{"compound": "Br₂Cl₄K₂W", "space_group": "I4/m, No. 87", "method": "r²SCAN+U+rVV10", "electron effective mass in the ab plane [m0]": 1.5}
{"compound": "Rb₂S₂SeTi", "space_group": "P1̄, No. 2", "method": "r²SCAN+rVV10", "m_e* at 4° from a [m0]": 7.2, "electron mass 12° off the [011̄] direction [m0]": 45}
{"compound": "Rb4La3SbS8", "space_group": "R-3m", "method": "r²SCAN+rVV10", "electron effective mass in the ab plane [m0]": 0.83, "effective electron mass in the c direction [m0]": 0.76}
{"compound": "O₈OsRaSr₂", "space_group": "P2/m, No. 10", "method": "r2SCAN meta-GGA", "m_e* at 3° from a [m0]": 0.69, "conduction-band effective mass at 3° from the normal to the (001) plane [m0]": 2.3, "b-axis electron effective mass [m0]": 2.3}
{"compound": "C₃H₃N₅O₄", "space_group": "P2₁/c, No. 14", "method": "r²SCAN+rVV10", "effective electron mass at 26° to the a* axis [m0]": 6.1, "b-axis electron effective mass [m0]": 9.5, "electron mass 2° off the [101̄] direction [m0]": 13}
{"compound": "C₁₂H₁₃Br₂OP", "space_group": "Cc, No. 9", "method": "r²SCAN+rVV10", "conduction-band effective mass at 8° from the normal to the (001) plane [m0]": 4.7, "m_e* at 8° from a [m0]": 7.0, "b-axis electron effective mass [m0]": 10}
{"compound": "O₄PZr", "space_group": "Cm, No. 8", "method": "r2SCAN meta-GGA", "b-axis electron effective mass [m0]": 1.4, "electron effective mass m_e* along the a direction [m0]": 1.5, "electron effective mass perpendicular to the ab plane [m0]": 4.5}
{"compound": "K2Sc2HfSe6", "space_group": "C2/m", "method": "r²SCAN+rVV10", "b-axis electron effective mass [m0]": 0.51, "m_e* at 2° from a [m0]": 0.58, "conduction-band effective mass at 2° from the normal to the (001) plane [m0]": 1.8}